Simulation summary

With r²SCAN with semicore states, we obtain for a Zn atom (bonded to 4 O at 1.86 to 2.13 Å) in amorphous oxide of Ga and Zn in the atomic ratio 1:2 (pristine structure from quench run 3) (remark: such values missed their lab check; a learned potential made the glass) a QCC C_Q for Zn-67 of -32.0 MHz.
With r²SCAN + Kubo-Greenwood on PBEsol geometries, we obtain for amorphous Ru36Mo54N10 (melt-quenched, atoms at rest) (remark: this method missed its lab check on glasses; a learned potential made the glass) a resistivity at 0 K of 117 μΩ cm.
With r²SCAN on HSE06 geometries, we obtain for Zn_Ti in rutile TiO2 [P4_2/mnm, #136] (charge -1, spin 1/2, about Cs symmetry, nucleus: O with 2 Ti at 2.09 Å and 1 Zn at 2.11 Å, with the most spin) (remark: this charge is never the stable one) a CQ(¹⁷O) of -12.9 MHz and a spin-up minus spin-down electron count in the atom's Voronoi cell of 0.814 electrons.
Calculations on an O atom (bonded to C, and to 2 Hf of the surface) of intact adsorbed CoCp(CO)2 on clean monoclinic HfO2(001) slab (adsorbate coverage of 0.95 per nm²) with HSE06 ΔSCF on r²SCAN+rVV10 geometries (remark: not checked against measurements; the surface is metastable, as it has a lower form; a bond of the surface opens; less sure, as electrons probably drifted into a level that the hole pulls down) yield a core-level O 1s binding-energy shift (relative to O bonded to C in gaseous CoCp(CO)2) of -1.48 eV.
Calculations on Pd_i in luzonite Ga3AlAs4 (alloy with ordered site occupancies) with r²SCAN with HSE06 band edges (remark: a lower state may be missing; less sure for a partly filled d or f shell; a charge may not be stable) yield an ε(+1/0) − Ev of 0.10 eV and an Ec − ε(+1/0) of 1.57 eV.
Calculations on polar orthorhombic (Pca21) Hf0.5Zr0.5O2 with Be on 3.12% of the cation sites and compensating vacancies on 1.56% of the O sites ((001) film at -2% biaxial strain, one quasi-random Zr16Hf15BeO63 cell, uniform polarization reversal through the tetragonal structure) with PBEsol (remark: not checked against measurements) yield an energy barrier for polarization reversal of 39.1 meV per formula unit, a ΔE between final and initial polarization states, E_final − E_initial, with dopants kept on their original sites of 15.9 meV per formula unit and a half the switched polarization along c of 51.1 μC cm⁻².
Calculations on an O atom (in CH3AlClO3; bonded to 2 O) of the adsorbed product of the step O-AlMeCl* + O3 → O-AlCl(CH2-OOOH)* (earlier: AlMe2Cl monomer binds at O-H and loses Me as CH4) on α-cristobalite SiO2(101) surface with 4.9 single silanol groups per nm² (adsorbate coverage of 0.61 per nm²) with r²SCAN on r²SCAN+rVV10 geometries (remark: the product may have lower forms; less sure, as electrons probably drifted into a level that the hole pulls down) yield a net Bader charge of the core-ionized oxygen atom, core-hole charge included of 0.06 e and a screening electrons gained by the adsorbate with the core hole (Bader count, which overstates charge transfer) of 0.14.
Calculations on Ca on Ga's site with added H near the interface of Si3N4 on the polar faces of GaN (3.0 Å into the GaN from interface 1, the Ga face, (0001), of GaN against Si3N4) with HSE06 (remark: one site in one model; its depth differs with its charge; not checked against measurements) yield a binding energy of H relative to an interstitial H 4.9 Å into the GaN, EF at the VBM of GaN (positive = bound) of 0.93 eV, a ΔEb (positive if bound) with respect to H_i 4.9 Å deep in the GaN, EF at midgap(GaN) of 1.61 eV and an energy to release H into an interstitial site 4.9 Å into GaN, Fermi level at the GaN conduction-band minimum of 1.61 eV.